DFT results

At the r2SCAN meta-GGA level, Mg2BiPO6 [Cmcm] shows a heat of formation of -2.5 eV/atom.
According to DFT-LDA, MgAu2Se4 [I4_1/a] (remark: doubtful: it includes the strain energy of another functional's geometry) has a heat of formation of -0.4 eV/atom.
According to r2SCAN meta-GGA, BeCdZn3Se5 [Imm2] has a heat of formation of -0.8 eV/atom.
At the r2SCAN+D3(BJ) level, ZnAt2 [P42/nmc] shows a heat of formation of -0.7 eV/atom.